Computed values

* WS2, nanosheet, isotropic in-plane strain of -1.5%: DFT-PBE (remark: without LO-TO splitting) top optical phonon 438 cm⁻¹